crystal & symmetry & method & incompressibility [GPa] \\
\hline
Ba2ZnN2 & I4/mmm & r2SCAN+rVV10 & 61 \\
hafnium monoboride & R$\bar{3}$m, no. 166 & PBE & 173 \\
K2Ba4W2O11 & P1 & r²SCAN & 61 \\
W$_{2}$Re$_{3}$Co$_{3}$B$_{4}$ & Pm, no. 6 & r²SCAN & 351 \\
vanadium hemicarbide & P$\bar{3}$m1, no. 164 & r²SCAN & 237 \\
CeIrPb & P-62m & r²SCAN & 104 \\
Eu$_{2}$H$_{3}$Br & P$\bar{3}$m1, no. 164 & r²SCAN & 42 \\
Ce2PtIn8 & P4/mmm & r²SCAN & 65 \\
NiPtSi & P4/nmm & r²SCAN & 231 \\
LaRuP & P4/nmm, no. 129 & r²SCAN & 50 \\
BaHgSe$_{2}$ & Pa$\bar{3}$, no. 205 & r2SCAN+rVV10 & 24 \\
Sr4La3Te4Cl6 & R-3m & r²SCAN & 43 \\